TcAl6 (Cmcm): calculated and measured properties

Density. Calculations give 3.88 g/cm³ with r2SCAN and 3.96 g/cm³ with LDA. Experiment gives 3.83 g/cm³ (X-ray).